Calculated properties

Compound & Space group & Case & Method & Remark & Result \\
\hline
HfTiO4 & I-4m2 & +1.5% biaxial strain in the (110) plane, other dimensions held & CHGNet 0.3.0 (machine-learned potential) & - & E(ε) − E(0) 6.408 meV per atom; mean biaxial stress (tension positive) 5.205 GPa \\
wurtzite AlSb & - & uniaxially strained by -2.25% along [0001], zero transverse strain & RPBE+D3 & - & E(ε) − E(0) 5.859 meV per atom; axial stress under uniaxial loading (tensile positive) -2.696 GPa \\
NiO & - & sheet, +1.5% biaxial strain in its plane & CHGNet 0.3.0 (machine-learned potential) & - & E(ε) − E(0) 2.723 meV per atom; average in-plane stress (tensile positive) 0.841 N/m \\
InAlBi2 & P-4m2 & +2.4% biaxial strain in the (001) plane, other dimensions held & PET-MAD-S 1.6 (machine-learned potential) & - & E(ε) − E(0) 10.95 meV per atom; mean biaxial stress (tension positive) 1.949 GPa \\
KNiPS4 & P42/mnm & +3% biaxial strain in the (001) plane, other dimensions held & GGA-PBEsol & - & E(ε) − E(0) 8.681 meV per atom; mean biaxial stress (tension positive) 1.823 GPa \\
ordered ZnS0.875Te0.125 & P3m1 & uniaxial strain ε = +1.2% along [11-20] & Stillinger-Weber (force field) & - & E(ε) − E(0) 1.078 meV per atom; axial stress under uniaxial loading (tensile positive) 1.381 GPa \\
Cd3ZnS4 & P-43m & +1% biaxial strain in the (001) plane & r²SCAN & - & E(ε) − E(0) 0.814 meV per atom; mean biaxial stress (tension positive) 0.545 GPa \\
Se & P3121 & under biaxial strain of +2% in the (0001) plane & vdW-DF2 & - & E(ε) − E(0) 1.676 meV per atom; mean biaxial stress (tension positive) 0.413 GPa \\
YLa3O6 & Pm & under biaxial strain of -1.5% in the (001) plane & BLYP & - & E(ε) − E(0) 1.825 meV per atom; mean biaxial stress (tension positive) -1.182 GPa \\
Ta2Pt3Se8 & Pbam & under biaxial strain of -1% in the (001) plane & GGA-PBEsol & - & E(ε) − E(0) 1.086 meV per atom; mean biaxial stress (tension positive) -0.617 GPa \\
ordered Cd0.5Hg0.5S & R3m & under biaxial strain of -1.2% in the (0001) plane & GGA-PBE & - & E(ε) − E(0) 2.399 meV per atom; mean biaxial stress (tension positive) -1.116 GPa \\
layered perovskite TiSr2O4 & - & uniaxial strain ε = +2% along [100] & rigid-ion Morse (force field) & - & E(ε) − E(0) 2.285 meV per atom; axial stress under uniaxial loading (tensile positive) 2.587 GPa \\
TiZrBa2O6 & P4/mmm & uniaxially strained by -1.5% along [001], zero transverse strain & rigid-ion Morse (force field) & - & E(ε) − E(0) 3.153 meV per atom; axial stress under uniaxial loading (tensile positive) -5.002 GPa \\
ordered ZnS0.75Se0.25 & Pm & uniaxial strain ε = +0.75% along [001] & Stillinger-Weber (force field) & - & E(ε) − E(0) 0.309 meV per atom; axial stress under uniaxial loading (tensile positive) 0.649 GPa \\
LuF3 & P-3m1 & uniaxial strain ε = -3.6% along [0001] & GGA-PBE & - & E(ε) − E(0) 20.00 meV per atom; axial stress under uniaxial loading (tensile positive) -13.10 GPa \\
pyrite-type RuS2 & Pa-3 & under biaxial strain of -0.75% in the (001) plane & r²SCAN & - & E(ε) − E(0) 2.751 meV per atom; mean biaxial stress (tension positive) -3.729 GPa \\
TiZrPb2O6 & Pmm2 & under biaxial strain of -0.5% in the (001) plane & GGA-PBEsol & - & E(ε) − E(0) 0.369 meV per atom; mean biaxial stress (tension positive) -0.857 GPa \\
SiO2 & C2 & under biaxial strain of +1% in the (001) plane & CHGNet 0.3.0+D3(BJ) (machine-learned potential) & - & E(ε) − E(0) 1.008 meV per atom; mean biaxial stress (tension positive) 0.977 GPa \\
La2ReO5 & I4/m & -1% uniaxial strain along [110] & GGA-PBEsol & - & E(ε) − E(0) 0.758 meV per atom; axial stress under uniaxial loading (tensile positive) -1.474 GPa \\
Ti2Si3C5 & P3m1 & uniaxially strained by +1% along [0001], zero transverse strain & GGA-PBE & doubtful: it includes the strain energy of another functional's geometry & E(ε) − E(0) -1.778 meV per atom \\
Ti2Hf2S4TeSe3 & - & 2D sheet, uniaxial ε = +0.75% along the shortest lattice translation & r²SCAN & - & E(ε) − E(0) 0.393 meV per atom; uniaxial stress (tension positive) 0.524 N/m \\
W2Se3Te & P3m1 & +1.2% uniaxial strain along [1-100] & rev-vdW-DF2 & - & E(ε) − E(0) 1.562 meV per atom; axial stress under uniaxial loading (tensile positive) 1.948 GPa \\
Li2AsPS6 & Cm & under biaxial strain of +1% in the (100) plane & GGA-PBE & - & E(ε) − E(0) 0.304 meV per atom; mean biaxial stress (tension positive) 0.218 GPa \\
AlGaIn2N4 & Cm & under biaxial strain of +1.6% in the (001) plane & GFN1-xTB (tight binding) & - & E(ε) − E(0) 3.226 meV per atom; mean biaxial stress (tension positive) 2.139 GPa \\
WTe2 & - & sheet, +0.75% biaxial strain in its plane & SevenNet-0 (machine-learned potential) & - & E(ε) − E(0) 1.359 meV per atom; average in-plane stress (tensile positive) 0.781 N/m \\
Ga4P2AsSb & Pmm2 & -1% biaxial strain in the (100) plane & GFN1-xTB (tight binding) & - & E(ε) − E(0) 1.942 meV per atom; mean biaxial stress (tension positive) -1.293 GPa \\
1T-SnS2 & - & under biaxial strain of +0.8% in the (0001) plane & BLYP+D3(BJ) & doubtful: it relaxed to a cell whose proportions differ from the given one's by over 8% & E(ε) − E(0) 1.140 meV per atom; mean biaxial stress (tension positive) 0.994 GPa \\
BiSbSeTe2 & - & 2D sheet, uniaxial ε = -1.5% along the shortest lattice translation & GGA-PBEsol & - & E(ε) − E(0) 1.375 meV per atom; uniaxial stress (tension positive) -0.956 N/m \\
MoTiSi2 & Pmm2 & under biaxial strain of +0.75% in the (001) plane & MACE-MPA-0 (machine-learned potential) & doubtful: it relaxed to a cell whose proportions differ from the given one's by over 8% & E(ε) − E(0) 1.581 meV per atom; mean biaxial stress (tension positive) 2.305 GPa \\
PtSSe & - & sheet, +2.4% biaxial strain in its plane & GGA-PBEsol & - & E(ε) − E(0) 13.42 meV per atom; average in-plane stress (tensile positive) 2.333 N/m \\
TiZrSr2O6 & I4/m & (001) plane strained biaxially by +1.5%, remaining dimensions unchanged & MACE-MPA-0 (machine-learned potential) & - & E(ε) − E(0) 6.221 meV per atom; mean biaxial stress (tension positive) 4.822 GPa \\
tetragonal PtS & - & under biaxial strain of +1.5% in the (100) plane & GGA-PBEsol & - & E(ε) − E(0) 7.543 meV per atom; mean biaxial stress (tension positive) 4.366 GPa \\